1. vanadyl molybdate [P4/n], niobium incorporated on the molybdenum sublattice, 1 in 4: HSE06 density of states within about 0.4 eV of the Fermi level 0.117 states/eV per atom, spin polarisation near the Fermi level 100 %, net spin moment of the cell 3 μB, largest spin moment on one atom 0.570 μB
2. BaSb₃ [C2/m], germanium incorporated on the antimony sublattice (3-fold site), 1 in 24: r2SCAN+SOC density of states within about 0.4 eV of the Fermi level 0.153 states/eV per atom
3. ThRh₂B₂C [I4/mmm], gallium incorporated on the boron sublattice, 1 in 10: r2SCAN+rVV10 density of states within about 0.4 eV of the Fermi level 0.218 states/eV per atom
4. TaNb₃As₂P₂ [C2]: vdW-DF3-opt2 density of states within about 0.4 eV of the Fermi level 0.262 states/eV per atom
5. Ca₄Ag₃AuPb₈ [I4̄2m]: r²SCAN density of states within about 0.4 eV of the Fermi level 0.444 states/eV per atom, energy of mixing from CaAgPb2 and CaAuPb2 in the P4/nmm structure -1.346 meV/atom
6. ScZr₄Se₈ [R3̄m]: GFN1-xTB (tight binding) (remark: doubtful: it relaxed to a cell whose proportions differ from the given one's by over 8%) density of states within about 0.4 eV of the Fermi level 2.985 states/eV per atom
7. CuSn₂Sb₃ [Cc], indium incorporated on the tin sublattice (site 2 of 2), 1 in 12: r2SCAN+SOC density of states within about 0.4 eV of the Fermi level 0.172 states/eV per atom
8. Sc₂CuGa₂ [P4/mbm], neutral antisite gallium on the copper sublattice, 30-atom cell: r2SCAN+rVV10 density of states within about 0.4 eV of the Fermi level 0.522 states/eV per atom
9. Y₆Sb₂AsTe₃ [P1̄], neutral yttrium vacancy (next to 3 Sb and 3 Te), 36-atom cell: PBEsol density of states within about 0.4 eV of the Fermi level 0.318 states/eV per atom
10. VCr2Mn [I4/mmm]: optB86b-vdW density of states within about 0.4 eV of the Fermi level 0.806 states/eV per atom
11. Hf₄Ti₂Al₃C₃ [C2/c], neutral aluminum vacancy (site 2 of 2), 24-atom cell: PBEsol density of states within about 0.4 eV of the Fermi level 0.483 states/eV per atom
12. Ba₆Os₂N₆O [R3̄]: EV93 density of states within about 0.4 eV of the Fermi level 0.366 states/eV per atom, spin polarisation near the Fermi level 52.43 %, largest spin moment on one atom 0.680 μB
13. Sr₂PdCuAs₂ [P6̄m2], lanthanum incorporated on the strontium sublattice, 1 in 8: vdW-DF-cx (remark: doubtful) density of states within about 0.4 eV of the Fermi level 0.216 states/eV per atom
14. CaMgZnGe₂ [F222]: r²SCAN density of states within about 0.4 eV of the Fermi level 0.302 states/eV per atom
15. Ti6PdAu [Pm-3], neutral Ti vacancy, 32-atom cell: HSEsol density of states within about 0.4 eV of the Fermi level 0.795 states/eV per atom
16. YNi₃Cu₉ [P1̄], palladium incorporated on the nickel sublattice (next to 8 Cu and 2 Ni), 1 in 6: r²SCAN density of states within about 0.4 eV of the Fermi level 0.476 states/eV per atom
17. Sn2Ge3 [C2/m]: AM05 density of states within about 0.4 eV of the Fermi level 0.117 states/eV per atom
18. Cs₂BiF₆ [P3̄m1], neutral fluorine vacancy, 27-atom cell: r2SCAN+D3(BJ)-ATM+SOC (remark: doubtful: the average over energy may be far from the value at the Fermi level itself, and can even change the other way) density of states within about 0.4 eV of the Fermi level 0.179 states/eV per atom
19. LaPd₄Ag₂ [I4/mmm], indium incorporated on the silver sublattice, 1 in 8: r2SCAN+D3(BJ)-ATM density of states within about 0.4 eV of the Fermi level 0.353 states/eV per atom
20. In2Al4N3P3 [P1], neutral In-on-Al antisite (site 1 of 4), 24-atom cell: LDA density of states within about 0.4 eV of the Fermi level 0.122 states/eV per atom
21. Sc₅Pd₄Si₆ [C2/m]: HSE06 density of states within about 0.4 eV of the Fermi level 0.217 states/eV per atom
22. HfAg₄Au₄ [Cm]: vdW-DF2 density of states within about 0.4 eV of the Fermi level 0.483 states/eV per atom
23. Ni₃InSnSe₂ [R3̄m], tellurium incorporated on the selenium sublattice, 1 in 8: r²SCAN density of states within about 0.4 eV of the Fermi level 0.492 states/eV per atom
24. ZrTa₅NiGe₂ [Amm2]: OFR2 density of states within about 0.4 eV of the Fermi level 0.468 states/eV per atom
25. Mg₂Ag₂BiSb [Imma]: LDA density of states within about 0.4 eV of the Fermi level 0.221 states/eV per atom
26. Ta2MoPt [P4/mmm]: r2SCAN+SOC density of states within about 0.4 eV of the Fermi level 0.751 states/eV per atom
27. SrPtGa [P-6m2], neutral Ga vacancy, 24-atom cell: r²SCAN density of states within about 0.4 eV of the Fermi level 0.563 states/eV per atom
28. Ti₂CN [P1̄], oxygen incorporated on the carbon sublattice (site 1 of 2), 1 in 6: PBEsol density of states within about 0.4 eV of the Fermi level 0.353 states/eV per atom
29. SrPt₃Si₂ [P6₃/mmc], neutral antisite silicon on the platinum sublattice (12-fold site), 36-atom cell: r2SCAN+rVV10 (remark: doubtful) density of states within about 0.4 eV of the Fermi level 0.350 states/eV per atom
30. MoVW2Se8 [P2]: MS2 density of states within about 0.4 eV of the Fermi level 0.369 states/eV per atom
31. CaHf₅Al₂N₂ [P1], close pair: mBEEF density of states within about 0.4 eV of the Fermi level 0.518 states/eV per atom
32. Zr₄RhGa [I422]: rev-vdW-DF2 density of states within about 0.4 eV of the Fermi level 1.070 states/eV per atom